- diamond cubic Si (Fd$\bar{3}$m), (F$_{\mathrm{i}}$ + Bi$_{\mathrm{Si}}$) complex, spin state with total moment 0 μB for defect charge +2 and 1 μB for defect charge +1: hybrid DFT (HSE06) (remark: one charge is never the lowest (negative U); the pair isn't bound at some charges; such values missed their lab check) relaxation energy in charge state +2, from the equilibrium geometry of charge state +1 0.19 eV, Huang–Rhys factor S for relaxation in charge state +2 from the geometry of charge state +1 8.0, effective mode energy in charge state +2, one-dimensional +2/+1 configuration coordinate 24 meV, effective mode energy in charge state +1, one-dimensional +2/+1 configuration coordinate 14 meV, emission FWHM at 0 K for hole capture in charge state +1 0.18 eV
- orthorhombic HfO$_{2}$ (Pca2$_{1}$), C$_{\mathrm{O}}$, O site, CN = 4 (Hf), d$_{avg}$ = 2.18 Å, M = 1 μB (q = -1), 0 μB (q = -2): hybrid DFT (HSE06) (remark: such values missed their lab check) relaxation energy in charge state -1, from the equilibrium geometry of charge state -2 1.05 eV, Huang–Rhys factor S for relaxation in charge state -1 from the geometry of charge state -2 32, effective mode energy in charge state -1, one-dimensional -1/-2 configuration coordinate 26 meV, relaxation energy in charge state -2, from the equilibrium geometry of charge state -1 1.08 eV, Huang–Rhys factor S for relaxation in charge state -2 from the geometry of charge state -1 32, effective mode energy in charge state -2, one-dimensional -1/-2 configuration coordinate 27 meV
- wurtzite GaN (P63mc), As on N's site next to interstitial N, net spin 0 μB at charge +3 and 1 μB at charge +2: DFT (r2SCAN) (remark: it has rearranged away from the named sites; one charge is never the lowest (negative U); such values missed their lab check) relaxation energy in charge state +3, from the equilibrium geometry of charge state +2 1.32 eV
- α-quartz SiO$_{2}$, (Zr$_{\mathrm{Si}}$ + S$_{\mathrm{O}}$) complex, M$_{tot}$ = 1 μ_B at q = +3, M$_{tot}$ = 0 μ_B at q = +2, metastable state at q = +2: DD-r2SCAN (remark: it has rearranged away from the named sites; an unsure charge correction; such values missed their lab check) relaxation energy in charge state +3, from the equilibrium geometry of charge state +2 2.03 eV, relaxation energy in charge state +2, from the equilibrium geometry of charge state +3 1.56 eV
- HfZrO$_{4}$ (Pc), O$_{\mathrm{i}}$, spin state with total moment 0 μB for defect charge 0 and 1 μB for defect charge -1: hybrid DFT (HSE06) (remark: a lower electronic state was found; one charge is never the lowest (negative U); such values missed their lab check) relaxation energy in charge state 0, from the equilibrium geometry of charge state -1 2.87 eV, Huang–Rhys factor S for relaxation in charge state 0 from the geometry of charge state -1 48, effective mode energy in charge state 0, one-dimensional 0/-1 configuration coordinate 58 meV, effective mode energy in charge state -1, one-dimensional 0/-1 configuration coordinate 42 meV
- 2H-AlN, As$_{\mathrm{Al}}$, spin state with total moment 1 μB for defect charge -1 and 0 μB for defect charge -2: DD-r2SCAN (remark: one charge is never the lowest (negative U); such values missed their lab check) relaxation energy in charge state -1, from the equilibrium geometry of charge state -2 0.96 eV, Huang–Rhys factor S for relaxation in charge state -1 from the geometry of charge state -2 19, effective mode energy in charge state -1, one-dimensional -1/-2 configuration coordinate 45 meV, relaxation energy in charge state -2, from the equilibrium geometry of charge state -1 1.06 eV, Huang–Rhys factor S for relaxation in charge state -2 from the geometry of charge state -1 21, effective mode energy in charge state -2, one-dimensional -1/-2 configuration coordinate 45 meV
- zinc-blende GaAs (F-43m), Be on Ga's site next to a vacancy of As, net spin 0 μB at charge +2 and 1 μB at charge +1: DD-r2SCAN (remark: one charge is never the lowest (negative U); such values missed their lab check) relaxation energy in charge state +2, from the equilibrium geometry of charge state +1 0.47 eV, Huang–Rhys factor S for relaxation in charge state +2 from the geometry of charge state +1 37, effective mode energy in charge state +2, one-dimensional +2/+1 configuration coordinate 13 meV, relaxation energy in charge state +1, from the equilibrium geometry of charge state +2 0.36 eV, Huang–Rhys factor S for relaxation in charge state +1 from the geometry of charge state +2 30, effective mode energy in charge state +1, one-dimensional +2/+1 configuration coordinate 11 meV
- cubic C (Fd$\bar{3}$m), Cd$_{\mathrm{C}}$, spin state with total moment 3 μB for defect charge +1 and 2 μB for defect charge 0: DFT (r2SCAN) (remark: such values missed their lab check) relaxation energy in charge state +1, from the equilibrium geometry of charge state 0 0.13 eV, Huang–Rhys factor S for relaxation in charge state +1 from the geometry of charge state 0 2.4, effective mode energy in charge state +1, one-dimensional +1/0 configuration coordinate 55 meV, relaxation energy in charge state 0, from the equilibrium geometry of charge state +1 0.08 eV, Huang–Rhys factor S for relaxation in charge state 0 from the geometry of charge state +1 1.5, effective mode energy in charge state 0, one-dimensional +1/0 configuration coordinate 52 meV
- beta-Si$_{3}$N$_{4}$ (P6$_{3}$/m), (Ge$_{\mathrm{Si}}$ + C$_{\mathrm{Si}}$) complex, M$_{tot}$ = 1 μ_B at q = +1, M$_{tot}$ = 0 μ_B at q = 0, metastable state at q = 0: hybrid DFT (HSE06) (remark: such values missed their lab check) relaxation energy in charge state 0, from the equilibrium geometry of charge state +1 1.54 eV
- cubic Y$_{2}$O$_{3}$ (Ia$\bar{3}$), Si$_{\mathrm{Y}}$, 6-fold O-coordinated Y site, mean distance 2.28 Å, total magnetic moment 0 μB for q = -1 and 1 μB for q = -2, metastable configuration for q = -2: hybrid DFT (HSE06) (remark: it has rearranged away from the named sites; such values missed their lab check) relaxation energy in charge state -1, from the equilibrium geometry of charge state -2 1.27 eV, Huang–Rhys factor S for relaxation in charge state -1 from the geometry of charge state -2 34, effective mode energy in charge state -1, one-dimensional -1/-2 configuration coordinate 32 meV, effective mode energy in charge state -2, one-dimensional -1/-2 configuration coordinate 31 meV